Simulation summary

## Ca3La2Pb3 (P63/mcm, no. 193)
r²SCAN results
G: 25 GPa
elastic modulus: 61 GPa

## NiAlGe (F-43m)
r2SCAN+rVV10 results
G: 60 GPa
elastic modulus: 157 GPa

## Zr5TcZn4 (P4/mmm)
r²SCAN results
G: 59 GPa
elastic modulus: 152 GPa

## BiZn15V16O48 (P1)
r2SCAN+U results
G: 38 GPa
elastic modulus: 105 GPa

## LaGe3 (Cmcm, no. 63)
r²SCAN results
G: 45 GPa
elastic modulus: 111 GPa

## Ti2VIn (P4/mmm, no. 123)
r2SCAN+rVV10 results
G: 46 GPa
elastic modulus: 121 GPa

## Pd5Cu3 (Cmmm)
r2SCAN+rVV10 results
G: 53 GPa
elastic modulus: 146 GPa

## Ti3TaAl2C2 (P3m1, no. 156)
r²SCAN results
G: 130 GPa
elastic modulus: 307 GPa

## Li4Sn3Se8 (C2/m, no. 12)
r²SCAN results
G: 24 GPa
elastic modulus: 59 GPa

## Ca3Al2TiSi3O13F2 (Cc, no. 9)
r²SCAN results
G: 78 GPa
elastic modulus: 196 GPa

## Sc10In3Te3 (P-62m, no. 189)
PBEsol results
G: 45 GPa
elastic modulus: 113 GPa

## L11 PdPt (R-3m)
r²SCAN results
G: 58 GPa
elastic modulus: 159 GPa

## TiMo3Sb4O4F36 (P1, no. 1)
r2SCAN+rVV10 results
G: 10 GPa
elastic modulus: 25 GPa

## ordered FeGa0.25Al0.75 (Pmmm, no. 47)
r²SCAN results
G: 81 GPa
elastic modulus: 204 GPa

## Mn4Ni15Ga (P4/mmm, no. 123)
r²SCAN results
G: 97 GPa
elastic modulus: 250 GPa

## ScAgIn (P-62m, no. 189)
r²SCAN results
G: 29 GPa
elastic modulus: 78 GPa

## Ca2PtIrO6 (P21/c, no. 14)
r²SCAN results
G: 69 GPa
elastic modulus: 183 GPa

## Ca12V7TcO32 (P1, no. 1)
r²SCAN results
G: 32 GPa
elastic modulus: 85 GPa

## Zr2Ag (I4/mmm, no. 139)
r²SCAN results
G: 42 GPa
elastic modulus: 111 GPa

## La3Rh2B2N3 (I4/mmm)
r²SCAN results
G: 72 GPa
elastic modulus: 187 GPa

## Hf4AuC2N (R-3m)
r²SCAN results
G: 131 GPa
elastic modulus: 325 GPa

## Sr2BeO3 (C2/c)
r²SCAN results
G: 45 GPa
elastic modulus: 114 GPa

## Sc4SbTe4 (C2/m, no. 12)
r²SCAN results
G: 33 GPa
elastic modulus: 81 GPa

## Ti7Te (Fm-3m, no. 225)
PBEsol results
G: 40 GPa
elastic modulus: 109 GPa

## LiEuCu2P2 (P-3m1, no. 164)
r²SCAN results
G: 53 GPa
elastic modulus: 132 GPa

## Bi2InS4I (C2/m, no. 12)
r2SCAN+rVV10 results
G: 21 GPa
elastic modulus: 51 GPa

## PbNi4O8 (P-1, no. 2)
r²SCAN results
G: 46 GPa
elastic modulus: 119 GPa

## Sc2Co (I4/mcm, no. 140)
r²SCAN results
G: 12 GPa
elastic modulus: 35 GPa

## AgFeV2O7 (P-1, no. 2)
r2SCAN+U results
G: 37 GPa
elastic modulus: 97 GPa

## Sc2Se2S (Fddd, no. 70)
r2SCAN+rVV10 results
G: 39 GPa
elastic modulus: 95 GPa

## Gd3GaN (Pm-3m)
r²SCAN results
G: 61 GPa
elastic modulus: 149 GPa

## Ca3Pt2Ge3 (Cmcm)
PBEsol results
G: 37 GPa
elastic modulus: 96 GPa